copper interstitial in amorphous ZnSnO3, Fermi level in the centre of the gap
functional: DFT-r2SCAN
remark: not checked against measurements; a learned potential made the glass
most stable charge state: 2 e

single Cu impurity atom in a borosilicate glass of composition four B to 15 Si, Fermi level in the centre of the gap
functional: HSE06 on r2SCAN geometries
remark: not checked against measurements; the glass is a bond-switching model
most stable charge state: 1 e

an extra Na atom in amorphous In2O3, Fermi level at mid-gap
functional: PBEsol on r2SCAN geometries
remark: not checked against measurements; a learned potential made the glass
most stable charge state: 1 e

Si (Fd-3m), interstitial Ti at the 30° Shockley partial, Burgers vector 1/6⟨112⟩, line along ⟨110⟩, glide plane (111), core structure: glide set, with its core atoms paired along the line, one defect per 15.4 Å of line
functional: HSE06 on r2SCAN geometries
remark: not checked against measurements
most stable charge state (at the core, Fermi level at mid-gap): 1 e
most stable charge state (in the bulk, Fermi level at mid-gap): 1 e
transition level above the bulk valence band (+2/+1, at the core): 0.27 eV
transition level above the bulk valence band (+1/0, at the core): 0.99 eV
transition level above the bulk valence band (+2/+1, in the bulk): 0.14 eV
transition level above the bulk valence band (+1/0, in the bulk): 1.07 eV

Li_i in a-SiBCN:H (8% H), Fermi level in the centre of the gap
functional: r2SCAN+rVV10 on r2SCAN geometries
remark: not checked against measurements; the glass is a bond-switching model; the guest binds to a flaw of the glass in some cells
most stable charge state: 1 e

single Al impurity atom in amorphous BN with sp² bonding, Fermi level in the centre of the gap
functional: DFT-r2SCAN
remark: not checked against measurements; the glass is a bond-switching model
most stable charge state: 1 e

excess Zn atom dissolved in OSG (SiCOH) with 1 methyl : 3 Si, Fermi level in the centre of the gap
functional: PBEsol on r2SCAN geometries
remark: not checked against measurements; the glass is a bond-switching model; no lower charge was tried
most stable charge state: 0.00 e

an extra Ru atom in borophosphosilicate glass with three B and two P to 14 Si, Fermi level at mid-gap
functional: DFT-r2SCAN
remark: not checked against measurements; the glass is a bond-switching model
most stable charge state: 1 e

rhodium interstitial in amorphous HfSiO4, Fermi level in the centre of the gap
functional: DD-PBE0 on r2SCAN geometries
remark: not checked against measurements; a learned potential made the glass
most stable charge state: 1 e

rhodium interstitial in amorphous SiO2, Fermi level in the centre of the gap
functional: DD-PBE0 on r2SCAN geometries
remark: not checked against measurements; a learned potential made the glass
most stable charge state: 1 e

single Mg interstitial in bond-switching amorphous SiO2 of ordinary density, Fermi level in the centre of the gap
functional: DD-PBE0 on r2SCAN geometries
remark: not checked against measurements; the glass is a bond-switching model
most stable charge state: 2 e

interstitial Ga in a-SiCN:H with 39 at.% H, Fermi level in the centre of the gap
functional: DFT-r2SCAN
remark: not checked against measurements; the glass is a bond-switching model
most stable charge state: 1 e

interstitial Cs in a-SiCN:H with 39 at.% H, Fermi level in the centre of the gap
functional: HSE06 on r2SCAN geometries
remark: not checked against measurements; the glass is a bond-switching model
most stable charge state: 1 e

La_i in a-SiBCN:H (8% H), Fermi level in the centre of the gap
functional: DFT-r2SCAN
remark: not checked against measurements; the glass is a bond-switching model; the guest binds to a flaw of the glass in some cells
most stable charge state: 1 e

Ge (Fd-3m), interstitial N at the 30° Shockley partial, Burgers vector 1/6⟨112⟩, line along ⟨110⟩, glide plane (111), core structure: glide set, with its core atoms paired along the line, one defect per 16.1 Å of line
functional: HSE06 on r2SCAN geometries
remark: not checked against measurements; an electronic state is unsure
most stable charge state (at the core, Fermi level at mid-gap): -1 e
most stable charge state (in the bulk, Fermi level at mid-gap): -1 e
transition level above the bulk valence band (+1/-1, at the core): 0.16 eV
transition level above the bulk valence band (+1/-1, in the bulk): 0.34 eV

a-C:H (36% H) containing one added Al atom, Fermi level in the centre of the gap
functional: r2SCAN+rVV10 on r2SCAN geometries
remark: not checked against measurements; the glass is a bond-switching model; no lower charge was tried; an electronic state is unsure
most stable charge state: 0.00 e

interstitial Na in a-SiCN:H with 21 at.% H, Fermi level in the centre of the gap
functional: HSE06 on r2SCAN geometries
remark: not checked against measurements; the glass is a bond-switching model; the cell was lower at charge 0, which isn't counted; the guest binds to a flaw of the glass in some cells
most stable charge state: 1 e

lithium interstitial in amorphous TiO2, Fermi level in the centre of the gap
functional: DD-PBE0 on r2SCAN geometries
remark: not checked against measurements; a learned potential made the glass
most stable charge state: 1 e

an extra Ga atom in hydrogenated amorphous carbon (a-C:H) with 36% H, Fermi level at mid-gap
functional: DD-PBE0 on r2SCAN geometries
remark: not checked against measurements; the glass is a bond-switching model; no lower charge was tried; charge or spin leaves the guest in some cells
most stable charge state: 0.00 e

calcium interstitial in amorphous AlN, Fermi level in the centre of the gap
functional: PBEsol on r2SCAN geometries
remark: not checked against measurements; a learned potential made the glass
most stable charge state: 2 e

an extra Ga atom in hydrogenated amorphous silicon, with 10% H, Fermi level at mid-gap
functional: PBEsol on r2SCAN geometries
remark: not checked against measurements; a learned potential made the glass; the cell was lower at charge 0, which isn't counted
most stable charge state: 1 e

interstitial magnesium impurity in amorphous hydrogenated silicon-rich nitride (SiN:H, 13% H), Fermi level in the centre of the gap
functional: DFT-r2SCAN
remark: not checked against measurements; the glass is a bond-switching model; no lower charge was tried
most stable charge state: 0.00 e

Ca dissolved interstitially in amorphous silicon nitride SiN:H with 20% H, Fermi level in the centre of the gap
functional: DFT-r2SCAN
remark: not checked against measurements; the glass is a bond-switching model; no lower charge was tried; the guest binds to a flaw of the glass in some cells
most stable charge state: 0.00 e

an extra Ca atom in amorphous InGaZnO4, Fermi level at mid-gap
functional: DD-PBE0 on r2SCAN geometries
remark: not checked against measurements; a learned potential made the glass
most stable charge state: 2 e